Calculated properties

## gas-phase dissociative ionization e⁻ + MgH(tBu) → Mg(tBu)⁺ + H + 2 e⁻
r²SCAN-D4//ωB97X-D3(BJ) results
remark: not checked against measurements
thermochemical threshold energy at 0 K: 9.00 eV

## the gas-phase dissociative electron attachment e⁻ + CClI → CI + Cl⁻
CCSD(T)//ωB97X-D3(BJ) results
remark: not checked against measurements
thermochemical threshold energy at 0 K: -0.20 eV

## the gas-phase ion-pair formation e⁻ + ZrHF2 → ZrHF⁺ + F⁻ + e⁻
PBE0-D3(BJ)//ωB97X-D3(BJ) results
remark: not checked against measurements
thermochemical threshold energy at 0 K: 10.62 eV

## the gas-phase dissociative ionization e⁻ + TaCl2Br2 → TaClBr2⁺ + Cl + 2 e⁻
B2GP-PLYP-D3(BJ)//ωB97X-D3(BJ) results
remark: not checked against measurements
thermochemical threshold energy at 0 K: 11.74 eV

## the gas-phase dissociative electron attachment e⁻ + GaMe2I → GaMe2⁻ + I
PBE0-D3(BJ)//ωB97X-D3(BJ) results
remark: not checked against measurements
thermochemical threshold energy at 0 K: 2.56 eV

## process WO2S(g) + e⁻ → WOS(g) + O⁺(g) + 2e⁻
r²SCAN-D4//ωB97X-D3(BJ) results
remark: not checked against measurements; a ground state's spin is unsure
thermochemical threshold energy at 0 K: 20.25 eV

## the gas-phase dissociative ionization e⁻ + GeH(SiH3) → Ge(SiH3)⁺ + H + 2 e⁻
PBE0-D3(BJ)//ωB97X-D3(BJ) results
remark: not checked against measurements
thermochemical threshold energy at 0 K: 10.34 eV

## gas-phase dissociative ionization e⁻ + ZrF4(NMe3) → ZrF3(NMe3)⁺ + F + 2 e⁻
PBE0-D3(BJ)//ωB97X-D3(BJ) results
remark: not checked against measurements
thermochemical threshold energy at 0 K: 12.09 eV

## dissociative electron ionisation of an isolated MnBr(CO)2 molecule into Mn(CO)2⁺, atomic bromine and 2 outgoing electrons
PBE0-D3(BJ)//ωB97X-D3(BJ) results
remark: not checked against measurements
thermochemical threshold energy at 0 K: 10.23 eV

## GaO + H⁻ channel of DEA to gaseous Ga(O)H
PBE0-D3(BJ)//ωB97X-D3(BJ) results
remark: not checked against measurements
thermochemical threshold energy at 0 K: 2.26 eV

## dissociative electron ionisation of an isolated BaI2 molecule into BaI⁺, atomic iodine and 2 outgoing electrons
PBE0-D3(BJ)//ωB97X-D3(BJ) results
remark: not checked against measurements
thermochemical threshold energy at 0 K: 8.79 eV

## the gas-phase dissociative electron attachment e⁻ + HfCp(OMe)3 → Hf(OMe)3⁻ + Cp
r²SCAN-D4//ωB97X-D3(BJ) results
remark: not checked against measurements
thermochemical threshold energy at 0 K: 3.75 eV

## gas-phase dissociative electron attachment e⁻ + GeMe3(NC4H8) → GeMe3 + NC4H8⁻, ligand: pyrrolidino
PBE0-D3(BJ)//ωB97X-D3(BJ) results
remark: not checked against measurements
thermochemical threshold energy at 0 K: 2.63 eV

## Ga⁺ + NCO + 2e⁻ product channel in the electron ionization of gas-phase Ga(NCO)
PBE0-D3(BJ)//ωB97X-D3(BJ) results
remark: not checked against measurements
thermochemical threshold energy at 0 K: 10.63 eV

## gas-phase dissociative electron attachment e⁻ + AlMe2(vinyl) → AlMe(vinyl) + CH3⁻
CCSD(T)//ωB97X-D3(BJ) results
remark: not checked against measurements
thermochemical threshold energy at 0 K: 3.51 eV

## electron-induced breakup of a free Ag(OH) molecule into atomic silver, the OH⁺ cation and 2 outgoing electrons
ωB97M-V//ωB97X-D3(BJ) results
remark: not checked against measurements
thermochemical threshold energy at 0 K: 15.42 eV

## the gas-phase dissociative electron attachment e⁻ + BBr → B + Br⁻
ωB97M-V//ωB97X-D3(BJ) results
remark: not checked against measurements
thermochemical threshold energy at 0 K: 1.14 eV

## SH⁻ + Nb(SH)3 fragmentation channel in DEA to gaseous Nb(SH)4
B2GP-PLYP-D3(BJ)//ωB97X-D3(BJ) results
remark: not checked against measurements
thermochemical threshold energy at 0 K: 1.44 eV

## reaction HOCl(g) + e⁻ → ClO⁻(g) + H(g)
ωB97M-V//ωB97X-D3(BJ) results
remark: not checked against measurements
thermochemical threshold energy at 0 K: 1.79 eV

## gas-phase dissociative electron attachment e⁻ + ZnCl(StBu) → ZnCl + StBu⁻
B2GP-PLYP-D3(BJ)//ωB97X-D3(BJ) results
remark: not checked against measurements
thermochemical threshold energy at 0 K: 1.41 eV

## gas-phase dissociative electron attachment e⁻ + SnH2(OMe) → SnH(OMe) + H⁻
B2GP-PLYP-D3(BJ)//ωB97X-D3(BJ) results
remark: not checked against measurements
thermochemical threshold energy at 0 K: 0.85 eV

## the gas-phase ion-pair formation e⁻ + MoCl3Br → MoCl3⁺ + Br⁻ + e⁻
B2GP-PLYP-D3(BJ)//ωB97X-D3(BJ) results
remark: not checked against measurements
thermochemical threshold energy at 0 K: 8.58 eV

## Y⁺ + I⁻ ion-pair channel in gas-phase electron–YI collisions
CCSD(T)//ωB97X-D3(BJ) results
remark: not checked against measurements; a ground state's spin is unsure
thermochemical threshold energy at 0 K: 6.85 eV

## the gas-phase ion-pair formation e⁻ + BH(OH)2 → BH(OH)⁺ + OH⁻ + e⁻
B2GP-PLYP-D3(BJ)//ωB97X-D3(BJ) results
remark: not checked against measurements
thermochemical threshold energy at 0 K: 11.49 eV